Computed values

Formula	Symmetry	Functional	Remark	Result
LaAsO$_4$	I4$_1$/amd, No. 141	r2SCAN shifted to the HSE06 gap	-	E$_{onset}$ (direct absorption, α = 1/μm) 6.43 eV; calculated optical absorption onset relative to E$_g$ 0.33 eV; E$_{onset}$ (direct absorption, α = 10/μm) 7.17 eV; coefficient of direct absorption for 589 nm light 0.00 per μm; ideal solar conversion efficiency of a 0.5 micron thick PV cell without phonon-assisted absorption 0.0 %
Ta$_7$Ru$_6$B$_8$	P6/m, No. 175	r2SCAN	metallic, and in good metals electrons carry most of the heat	Pugh's ratio B/G 1.83; v$_l$ 6.34 km s⁻¹; transverse elastic wave velocity v$_t$ 3.56 km s⁻¹; mean acoustic wave velocity 3.97 km s⁻¹; Debye temperature θ$_D$ 521 K; amorphous limit of the lattice thermal conductivity 1.5 W m-1 K-1
Cu2CoF9	C2/m	r2SCAN+U	-	⟨q$_{Bader}$⟩(Cu) 1.82 e; ⟨q$_{Bader}$⟩(Co) 2.06 e; ⟨q$_{Bader}$⟩(F) -0.63 e
Sc$_3$Hf$_4$TiN$_8$	R-3m, No. 166	r2SCAN	-	ΔE$_f$ -2.05 eV atom⁻¹